Calculated properties

In-Ga-O in the amorphous phase (In:Ga at. ratio 1:2), Ga atom (bonded to 5 O at 1.83 to 2.04 Å), defect-free quenched configuration #3
functional: HSE06 on r2SCAN geometries
remark: such values missed their lab check; a learned potential made the glass
quadrupole coupling C_Q of ⁷¹Ga: -20.1 MHz

ZnO, Mo on the Zn site, charge +2, spin 1, about C3v symmetry, nucleus: Mo with 5 O at 1.91 to 2.19 Å, part of the defect and with the most spin
functional: DD-PBE0 on HSE06 geometries
net spin on the atom (in its Voronoi cell): 1.618 electrons

AlN(10-10) with one OH on each surface Al atom and one H on each surface N atom, Cl atom (bonded to B; accepting an H bond from O; one of 3 alike) of intact adsorbed BCl3, 1.08 nm⁻² coverage
functional: r2SCAN ΔSCF on r2SCAN+rVV10 geometries
remark: not checked against measurements; the surface is metastable, as it has a lower form; a bond of the surface opens
core-level Cl 2p3/2 binding-energy shift (relative to Cl bonded to B in gaseous BCl3): -3.51 eV
initial-state part of the Cl 2p3/2 shift (relative to Cl bonded to B in gaseous BCl3): -2.13 eV
final-state (screening) part of the Cl 2p3/2 shift (relative to Cl bonded to B in gaseous BCl3): -1.38 eV

monoclinic ZrO2 (P21/c), Al on Zr's site next to Cl on O's site, charge -1, spin 1/2, on the O site with 3 Zr at a mean 2.09 Å, about C1 symmetry, nucleus: O with 4 Zr at 2.12 to 2.30 Å, 2.12 Å from the atom with the most spin
functional: HSE06
principal ¹⁷O hyperfine value (smallest in size): 6.48 MHz
principal ¹⁷O hyperfine value (middle in size): 8.97 MHz
principal ¹⁷O hyperfine value (largest in size): -11.9 MHz
core-polarization part of the isotropic ¹⁷O hyperfine coupling: 3.07 MHz

HfB2 (P6/mmm), Rh on the Hf site, Δμ_i ≤ 0 and vacancy E_f ≥ 0 as the only bounds on the rich limits, no limits from other compounds
functional: optB86b-vdW on r2SCAN geometries
remark: not checked against measurements; may not be converged with the cell's size
solution energy (Hf-rich, Rh from bulk Rh): 4.74 eV
solution energy (B-rich, Rh from bulk Rh): 1.62 eV

H_i near the SiO2/Si0.75Ge0.25(110) interface, Si0.75Ge0.25 coherently strained to Si, 1.3 Å inside a-SiO2 from interface 1, coordinated by 1 O (q = +1) or 1 Si (q = -1)
functional: HISS
remark: one site in one model; its rebonding leaves an atom further out short of a bond; the same calculation in HSE06 missed its lab check
effective correlation energy U (charge 0): -0.29 eV

P6₃mc phase of AlN with 1.39% of its aluminum atoms replaced by silicon (6.7×10²⁰ cm⁻³), neutral-dopant supercell, cell held at the pristine r2SCAN lattice, mirror-only site symmetry, spin-orbit coupling omitted
functional: r2SCAN
remark: not checked against measurements; another form is close in energy, and other methods may prefer it
band velocity relative to the undoped band's (corrected for the array's band folding, conduction band, at the level that one electron per dopant would reach): 0.97
spectral weight kept by the unfolded band (conduction band, at the level that one electron per dopant would reach): 93 %
share of the band on Si (conduction band, at the level that one electron per dopant would reach): 2.1 %
share of the band on the replaced atom before doping (conduction band, at the level that one electron per dopant would reach): 0.6 %

ligand redistribution RuOF4(g) + GeH4(g) → RuH(O)F3(g) + GeH3F(g)
functional: ωB97M-V on a saddle from the learned potential OrbMol-v2
remark: not checked against measurements; DFT didn't confirm this saddle
transition-state electronic energy relative to the separated reactants (singlet path): 30.9 kJ/mol

atomic O on the Si-terminated hexagonal MoSi2(10-11) surface, lowest-energy site at a coverage of 1.4 O/nm²
functional: rev-vdW-DF2
vibrational frequency of O in the fixed host (lowest of three modes): 219 cm⁻¹
vibrational frequency of O in the fixed host (middle of three modes): 482 cm⁻¹
vibrational frequency of O in the fixed host (highest of three modes): 616 cm⁻¹

loss of one H atom from adsorbed CH3NH to the surface, forming CH3N* and H*, on Al-terminated Ni2Al3(10-11)
functional: harmonic transition-state theory on rev-vdW-DF2
remark: this method missed its lab check on barriers
log10 of the forward rate constant in s⁻¹ (200 °C): -0.4
log10 of the forward rate constant in s⁻¹ (300 °C): 2.1
log10 of the forward rate constant in s⁻¹ (400 °C): 3.8
log10 of the backward rate constant in s⁻¹ (300 °C, per site at unit coverages): 0.2

cubic In2O3, Ga on the In site neighboring N on the O site, charge 0, spin 1/2, on the In site with 6 O at a mean 2.19 Å, about C1 symmetry, nucleus: In with 6 O at 2.13 to 2.23 Å, 4.19 Å from the atom with the most spin
functional: PBEsol on HSE06 geometries
remark: the sign means little, as η is near 1
quadrupole coupling eQVzz/h of ¹¹⁵In: 102 MHz

amorphous mixed oxide of indium, gallium and zinc in the atomic proportions 1:4:1, In atom (neighbours O at 2.07, 2.09, 2.16, 2.20 and 2.38 Å; nearest metal Ga at 3.03 Å; 4.32 Å from the defect) at an O vacancy holding one H (charge 0; as H on metal; the missing O was bonded to 1 In and 2 Ga; nearest metals Ga at 1.7 Å, Ga at 2.1 Å, In at 3.0 Å, Ga at 3.2 Å and Ga at 3.3 Å)
functional: HSE06 on r2SCAN geometries
remark: a learned potential made the glass; it may ionize in a larger cell; this form is never the stable one in HSE06
net s spin on the atom (in its PAW sphere): 0.003 electrons
net p spin on the atom (in its PAW sphere): -0.001 electrons
net d spin on the atom (in its PAW sphere): 0.001 electrons

AlP (F-43m) with Mg on 3.12% of the Al sites (7.6×10²⁰ cm⁻³), periodic array of neutral dopants, at the undoped r2SCAN lattice, no spin-orbit coupling
functional: LAK on r2SCAN geometries
remark: not checked against measurements
shift of the valence band edge on doping (aligned at the host's cores): 0.092 eV
spectral weight kept by the valence band edge: 89 %
share of the valence band edge on Mg: 1.0 %
shift of the conduction band edge on doping (aligned at the host's cores): 0.050 eV
spectral weight kept by the conduction band edge: 99 %
share of the conduction band edge on Mg: 0.4 %

splitting of the Ge-Ge bond by HF under aqueous conditions in the Ge(GeH3)(OH)2-GeH3 cluster representing germanium, without additional explicit water molecules, etchant 1 mol L⁻¹, direct path (no adduct)
functional: ωB97M-V/SMD//B3LYP-D4
remark: this method missed its lab check
electronic energy of the reactant complex relative to the separated reactants: -39.2 kJ/mol
electronic energy of the transition state relative to the separated reactants (Ge-F forms, Ge-Ge breaks and H transfer): 149.2 kJ/mol
electronic energy of the product complex relative to the separated reactants: -62.0 kJ/mol

gas-phase ligand exchange Ru(CH2CHCH2)2(1,5-cyclooctadiene) + BH3 → RuH(CH2CHCH2)(1,5-cyclooctadiene) + BH2CH2CHCH2, cod: 1,5-cyclooctadiene
functional: transition-state theory with Eckart tunneling on PW6B95-D3(BJ)//ωB97X-D3(BJ)
remark: not checked against measurements; one step's saddle wasn't found in DFT
log10 of the rate constant in cm³ molecule⁻¹ s⁻¹ (100 °C, high-pressure limit): -18.7
log10 of the rate constant in cm³ molecule⁻¹ s⁻¹ (200 °C, high-pressure limit): -17.6
log10 of the rate constant in cm³ molecule⁻¹ s⁻¹ (300 °C, high-pressure limit): -16.9
log10 of the rate constant in cm³ molecule⁻¹ s⁻¹ (400 °C, high-pressure limit): -16.3

Si-N bond rupture at SiF2-NH in the SiF2NH(SiH2NH)3 ring by F⁻ in aqueous solution, as a cluster model of SiN_x, 3 extra explicit H2O, [etchant] = 1 M, associative pathway
functional: r2SCAN-D4/SMD//B3LYP-D4
remark: this method missed its lab check
Gibbs energy of the reactant complex relative to the separated reactants (25 °C): 19.8 kJ/mol
Gibbs energy of the first transition state relative to the separated reactants (Si-O forms and H transfer, 25 °C): 47.0 kJ/mol
Gibbs energy of the first intermediate relative to the separated reactants (adduct, 25 °C): 21.2 kJ/mol
Gibbs energy of the second transition state relative to the separated reactants (H transfer, 25 °C): 37.7 kJ/mol
Gibbs energy of the second intermediate relative to the separated reactants (adduct, 25 °C): 6.7 kJ/mol
Gibbs energy of the third intermediate relative to the separated reactants (adduct, 25 °C): 6.4 kJ/mol

ZnTe, Fe on the Zn site, total spin moment of 4 μB in the 0 charge state and 3 μB in the -1 charge state
functional: r2SCAN
remark: such values missed their lab check
relaxation energy (charge 0, from the geometry of charge -1): 0.13 eV
Huang Rhys factor (charge 0, from the geometry of charge -1): 7.5
effective phonon energy (charge 0, along the 0/-1 configuration coordinate): 15 meV
relaxation energy (charge -1, from the geometry of charge 0): 0.13 eV
Huang Rhys factor (charge -1, from the geometry of charge 0): 7.2
effective phonon energy (charge -1, along the 0/-1 configuration coordinate): 15 meV

gaseous S(NHMe)(NEtMe), name: (ethylmethylamido)(methylamido)sulfur
functional: binary-encounter-Bethe (BEB) theory on G0W0 levels//ωB97X-D3(BJ)
remark: not checked against measurements
total electron-impact ionization cross section at 10 eV: 0.466 Å²
total electron-impact ionization cross section at 12 eV: 1.39 Å²
total electron-impact ionization cross section at 15 eV: 3.39 Å²
total electron-impact ionization cross section at 20 eV: 7.94 Å²
total electron-impact ionization cross section at 30 eV: 14.6 Å²
total electron-impact ionization cross section at 50 eV: 20.0 Å²

attack of NH2O⁻ on Si(OH)F2-CH2SiH3 (a cluster representing SiC or SiCO) with Si–C cleavage in water, 3 extra explicit H2O, [etchant] = 1 M, associative pathway
functional: LC-ωPBE-D3(BJ)/SMD//B3LYP-D4
remark: this method missed its lab check
Gibbs energy barrier at 25 °C (largest rise from the reactants or any minimum reached first, even off the path): 119.9 kJ/mol
log10 of the Eyring rate per bond in s⁻¹ (25 °C, 1 mol/L of etchant): -8.2

AlH2(N(CH3)2) adsorbed on Al/Ru-terminated RuAl(110)
functional: detailed balance with unit sticking on rev-vdW-DF2
remark: this method missed its lab check on binding energies
log10 of the desorption rate constant in s⁻¹ (200 °C): -23.6
log10 of the desorption rate constant in s⁻¹ (300 °C): -16.7
log10 of the desorption rate constant in s⁻¹ (400 °C): -11.8

a 4-atom Bi cluster on Co(0001), lowest form found, unreacted with the surface
functional: r2SCAN+rVV10
remark: this method missed its lab check; a larger cell may hold a lower, longer shape
binding energy per atom against isolated adatoms (positive if bound): 0.08 eV
energy to detach one atom as an isolated adatom: 0.14 eV

In-Zn-O in the amorphous phase (In:Zn at. ratio 5:1), In atom (bonded to 6 O at 2.12 to 2.37 Å) (the higher in coupling of 2 such), defect-free quenched configuration #4
functional: HSE06 on r2SCAN geometries
remark: such values missed their lab check, which had only other elements; a learned potential made the glass
quadrupole coupling C_Q of ¹¹⁵In: 86 MHz

wurtzite-type AlN with lithium substituted on 8.33% and hafnium on 16.7% of the cation sites, σ = 0, Al36Hf8Li4N48 SQS (one configuration), homogeneous P reversal, wurtzite → h-BN-like → inverted wurtzite
functional: PBEsol
remark: not checked against measurements
switching barrier: 75.8 meV per formula unit
energy of the reversed state relative to the start, with the dopants left in place: 2.6 meV per formula unit
spontaneous polarization (half the charge switched along c): 118.2 μC/cm²

In-Zn-O in the amorphous phase (In:Zn at. ratio 1:1), O atom (bonded to 2 In and 2 Zn; 2.76 Å from the defect) at an O vacancy with one H 3.6 Å away (charge -1; as H on metal; the missing O was bonded to 1 In and 3 Zn; the metals nearest to the vacant site are In at 2.0 Å, Zn at 2.1 Å, In at 2.4 Å, In at 2.6 Å and Zn at 3.1 Å)
functional: LAK on r2SCAN geometries
remark: such values missed their lab check; a learned potential made the glass; it may ionize in a larger cell; metals trap two of the electrons, and in HSE06 such forms are almost never as stable as charge +1
quadrupole coupling C_Q of ¹⁷O: 2.91 MHz